First-principles data

## tetragonal BaTe2(100) with a tetragonal TaO2(110) overlayer
r2SCAN+rVV10 results
shortest distance across: 2.65 Å
interface dipole: -0.171 eV